Calculated properties

K_{Ba} in Ba2ZnSb2 (Ibam) was studied in HSE06, where its ε(0/-1) − Ev equals 0.02 eV and its Ec − ε(0/-1) equals 0.78 eV.
In_{i} in h-YInO3 was studied in r2SCAN with HSE06 band edges (remark: further charges may be stable), where its ε(+3/+1) − Ev equals 2.91 eV and its Ec − ε(+3/+1) equals 0.66 eV.
The (Cu_{i}–N_{O}) defect complex in monoclinic HfO2 was studied in r²SCAN (remark: the host may rearrange around N_O–Cu_i(-2)), where its ε(0/-2) − Ev equals 4.37 eV.
Sb_{Se} in TeSe (P1) (Wyckoff position 1a (0.73, 0.77, 0.84)) was studied in r2SCAN+rVV10 with HSE06 band edges (remark: further charges may be stable), where its ε(0/-1) − Ev equals 0.01 eV and its Ec − ε(0/-1) equals 1.01 eV.
Within HSE06, La_{Ca} in Ca2Bi2Se5 (P-3m1) is found to have an ε(+1/0) − Ev of 1.44 eV and an Ec − ε(+1/0) of 0.00 eV.
Al_{Ge} in TiGeO4 (P21/c) was studied in HSE06, where its ε(+1/-1) − Ev equals 0.32 eV and its Ec − ε(+1/-1) equals 2.90 eV.
The (S_{C}–N_{C}) defect complex in cubic diamond (C) was studied in r²SCAN, where its ε(+2/+1) − Ev equals 0.23 eV.
Within DD-RSH-CAM, S_{F} in orthorhombic perovskite KCaF3 (Wyckoff 8d, x = 0.21, y = 0.54, z = 0.71) (remark: further charges may be stable) is found to have an ε(+3/+2) − Ev of 5.32 eV, an Ec − ε(+3/+2) of 8.00 eV, an ε(+2/+1) − Ev of 5.67 eV, an Ec − ε(+2/+1) of 7.65 eV, an ε(+1/0) − Ev of 6.34 eV and an Ec − ε(+1/0) of 6.98 eV.
Within HSE06, interstitial K in KTlO2 (R-3m) is found to have an ε(+1/0) − Ev of 2.05 eV and an Ec − ε(+1/0) of 0.03 eV.
Sb_{Te} in BaTeO3 (P21/m) was studied in r2SCAN with HSE06 band edges (remark: further charges may be stable), where its ε(0/-1) − Ev equals 1.68 eV and its Ec − ε(0/-1) equals 2.22 eV.
Within DD-RSH-CAM, Si_{Ga} in AgGa2AsSe2 (I-4m2) is found to have an ε(+1/0) − Ev of 1.17 eV and an Ec − ε(+1/0) of 0.01 eV.
Al on Zr's site next to Al on Zr's site in HfZrO4 (Pc) (an ordered alloy) was studied in PBE0 (remark: the host may rearrange around Al_Zr–Al_Zr(0)), where its ε(0/-2) − Ev equals 2.03 eV.